With RPBE//r2SCAN+rVV10, we obtain for the reaction N(surface) + 3/2 Cl2(g) → 3 Cl(surface) + 1/2 N2(g) on VN(100), initially unterminated, after 1.5 N/nm² were exchanged for 3 Cl each (0.67 nm² cell) (remark: not checked against measurements; its electronic state is in doubt) a mean reaction energy (from zero up to this coverage) of -3.61 eV.
With HSE06//r2SCAN+rVV10, we obtain for the reaction H(surface) + HBr(g) → Br(surface) + H2(g) on germanium (110), monolayer hydrogen-terminated (one H per top Ge atom), after 4.4 H per nm² are replaced by bromine (1.36 nm² cell) (remark: r2SCAN+rVV10 missed its lab check on metals) a mean reaction energy (from zero up to this coverage) of -0.59 eV and a mean reaction energy (from 2.2 per nm² up to this coverage) of -0.52 eV.
With RPBE//r2SCAN+rVV10, we obtain for the reaction Cl(g) → Cl(surface) on initially bare Rh(100), after adsorbing 7.0 Cl per nm² (1.15 nm² cell) (remark: r2SCAN+rVV10 missed its lab check; r2SCAN+rVV10's magnetism here may be an artefact) a mean reaction energy (from zero up to this coverage) of -2.84 eV.
Calculations on the reaction HF(g) → F(surface) + 1/2 H2(g) on clean Pd(111) surface after uptake of 11.4 F atoms/nm² (0.79 nm² cell) with RPBE//r2SCAN+rVV10 (remark: r2SCAN+rVV10 missed its lab check; a rebuilt layer, which a real surface needn't reach; its electronic state is in doubt; r2SCAN+rVV10's magnetism here may be an artefact) yield a mean reaction energy (from zero up to this coverage) of 1.03 eV.
With r2SCAN+rVV10, we obtain for the reaction HBr(g) → Br(surface) + 1/2 H2(g) on initially bare ZrN(100), after adsorbing 9.5 Br per nm² (0.84 nm² cell) (remark: not checked against measurements) a mean reaction energy (from zero up to this coverage) of -1.93 eV.
Calculations on the reaction Cl(g) → Cl(surface) on originally adsorbate-free diamond(100) with rows of non-buckled dimers in 2×1 order, with 4.0 Cl nm⁻² added by adsorption (1.01 nm² cell) with HSE06//r2SCAN+rVV10 (remark: r2SCAN+rVV10 missed its lab check on metals; r2SCAN+rVV10's magnetism here may be an artefact) yield a mean reaction energy (from zero up to this coverage) of -3.36 eV.
With rev-vdW-DF2//r2SCAN+rVV10, we obtain for the reaction H(g) → H(surface) on initially bare 4H-SiC(11-20), after adsorbing 7.5 H per nm² (1.07 nm² cell) (remark: r2SCAN+rVV10 missed its lab check on metals) a mean reaction energy (from zero up to this coverage) of -3.64 eV.
With r2SCAN+rVV10, we obtain for the reaction 1/2 H2(g) → H(surface) on GaAs(110) slab, initially bare, with H surface coverage of 4.4 atoms per square nanometre (1.35 nm² cell) (remark: this method missed its lab check on metals) a mean reaction energy (from zero up to this coverage) of -0.16 eV and a mean reaction energy (from 3.0 per nm² up to this coverage) of -0.24 eV.
With RPBE//r2SCAN+rVV10, we obtain for the reaction HF(g) → HF(surface, split or whole) on fluorinated TiO2(anatase)(001), 4.7 nm⁻² terminal F, loaded with 3.1 nm⁻² HF (1.28 nm² cell) (remark: not checked against measurements; a rebuilt layer, which a real surface needn't reach) a mean reaction energy (from zero up to this coverage) of -0.59 eV and a mean reaction energy (from 1.6 per nm² up to this coverage) of -0.56 eV.
With RPBE//r2SCAN+rVV10, we obtain for the reaction HBr(g) → HBr(surface, split or whole) on clean (10-10) surface of GaN following HBr adsorption to a coverage of 3.0 molecules/nm² (0.99 nm² cell) (remark: not checked against measurements) a mean reaction energy (from zero up to this coverage) of -2.63 eV and a mean reaction energy (from 2.0 per nm² up to this coverage) of -2.37 eV.
Calculations on the reaction HF(g) → HF(surface, split or whole) on fluorinated cubic bixbyite Y2O3(111) (initial bridging F density 3.1 nm⁻²) at an adsorbed HF coverage of 0.5 nm⁻² (1.94 nm² cell) with rev-vdW-DF2//r2SCAN+rVV10 (remark: not checked against measurements) yield a mean reaction energy (from zero up to this coverage) of -2.14 eV.
Calculations on the reaction NH2(surface) + 1/2 Br2(g) → Br(surface) + 1/2 N2(g) + H2(g) on β-Si3N4(10-10) terminated by 4.5 NH2 and 4.5 NH per nm², after substitution of 4.5 NH2 per nm² by Br (1.32 nm² cell) with rev-vdW-DF2//r2SCAN+rVV10 (remark: not checked against measurements) yield a mean reaction energy (from zero up to this coverage) of 0.38 eV.
Calculations on the reaction HI(g) → I(surface) + 1/2 H2(g) on initially bare Al(100), after adsorbing 0.8 I per nm² (1.27 nm² cell) with rev-vdW-DF2//r2SCAN+rVV10 (remark: r2SCAN+rVV10 missed its lab check) yield a mean reaction energy (from zero up to this coverage) of -1.34 eV.
Calculations on the reaction F(g) → F(surface) on cubic TaN(100) + 7.8 F/nm² (adsorbed on the bare surface) (0.77 nm² cell) with RPBE//r2SCAN+rVV10 (remark: not checked against measurements; r2SCAN+rVV10's magnetism here may be an artefact; the starting surface has a lower form) yield a mean reaction energy (from zero up to this coverage) of -5.14 eV.
Calculations on the reaction O(g) → O(surface) on RuAl(110) slab, initially bare, with O surface coverage of 4.0 atoms per square nanometre (1.00 nm² cell) with rev-vdW-DF2//r2SCAN+rVV10 (remark: r2SCAN+rVV10 missed its lab check; a rebuilt layer, which a real surface needn't reach; r2SCAN+rVV10's magnetism here may be an artefact) yield a mean reaction energy (from zero up to this coverage) of -6.84 eV.
Calculations on the reaction 1/2 H2(g) → H(surface) on clean Nb(110) surface after uptake of 4.3 H atoms/nm² (0.92 nm² cell) with r2SCAN+rVV10 (remark: this method missed its lab check) yield a mean reaction energy (from zero up to this coverage) of -1.09 eV and a mean reaction energy (from 3.3 per nm² up to this coverage) of -1.09 eV.
With RPBE//r2SCAN+rVV10, we obtain for the reaction HI(g) → I(surface) + 1/2 H2(g) on clean Ir(100) surface after uptake of 0.9 I atoms/nm² (1.18 nm² cell) (remark: r2SCAN+rVV10 missed its lab check) a mean reaction energy (from zero up to this coverage) of -1.76 eV.
With RPBE//r2SCAN+rVV10, we obtain for the reaction OH(surface) + 1/2 F2(g) → F(surface) + 1/2 O2(g) + 1/2 H2(g) on restructured, hydroxylated tetragonal-phase SrTiO3(001) slab, SrO-terminated, with OH bridging pairs of Sr and lattice OH, 5.0 OH per square nanometre swapped for F (1.21 nm² cell) (remark: not checked against measurements) a mean reaction energy (from zero up to this coverage) of -1.10 eV.
Calculations on the reaction 1/2 I2(g) → I(surface) on clean Au(100) surface after uptake of 8.9 I atoms/nm² (1.34 nm² cell) with r2SCAN+rVV10 (remark: this method missed its lab check; a rebuilt layer, which a real surface needn't reach) yield a mean reaction energy (from zero up to this coverage) of -0.99 eV and a mean reaction energy (from 5.9 per nm² up to this coverage) of -0.08 eV.
With rev-vdW-DF2//r2SCAN+rVV10, we obtain for the reaction O(surface) + 2 HF(g) → 2 F(surface) + H2O(g) on reconstructed, F-bearing fluorinated wurtzite ZnO(10-10) after substitution of F for O (1.5 O sites per nm², 2 F per site) (1.34 nm² cell) (remark: not checked against measurements; a rebuilt layer, which a real surface needn't reach) a mean reaction energy (from zero up to this coverage) of -0.55 eV and a mean reaction energy (from 0.7 per nm² up to this coverage) of -0.49 eV.
Calculations on the reaction 1/2 F2(g) → F(surface) on initially bare Ru(10-10), after adsorbing 6.5 F per nm² (0.92 nm² cell) with r2SCAN+rVV10 (remark: this method missed its lab check; its electronic state is in doubt; r2SCAN+rVV10's magnetism here may be an artefact) yield a mean reaction energy (from zero up to this coverage) of -3.47 eV and a mean reaction energy (from 4.4 per nm² up to this coverage) of -3.28 eV.
With RPBE//r2SCAN+rVV10, we obtain for the reaction 1/2 Br2(g) → Br(surface) on initially bare CoSi2(111), ending in a Si-Co-Si trilayer, after adsorbing 16.4 Br per nm² (1.10 nm² cell) (remark: not checked against measurements; a rebuilt layer, which a real surface needn't reach; r2SCAN+rVV10's magnetism here may be an artefact) a mean reaction energy (from zero up to this coverage) of -0.71 eV and a mean reaction energy (from 12.8 per nm² up to this coverage) of 0.05 eV.
Calculations on the reaction 1/2 O2(g) → O(surface) on initially bare Ag(111), after adsorbing 13.9 O per nm² (0.86 nm² cell) with rev-vdW-DF2//r2SCAN+rVV10 (remark: r2SCAN+rVV10 missed its lab check; a rebuilt layer, which a real surface needn't reach) yield a mean reaction energy (from zero up to this coverage) of -0.41 eV and a mean reaction energy (from 10.4 per nm² up to this coverage) of -0.31 eV.
With HSE06//r2SCAN+rVV10, we obtain for the reaction OH(surface) + HCl(g) → Cl(surface) + H2O(g) on hydroxylated m-ZrO2(001) (7.5 bridging OH nm⁻²) after exchange of 3.7 OH nm⁻² for Cl (1.07 nm² cell) (remark: not checked against measurements) a mean reaction energy (from zero up to this coverage) of -0.04 eV and a mean reaction energy (from 1.9 per nm² up to this coverage) of -0.08 eV.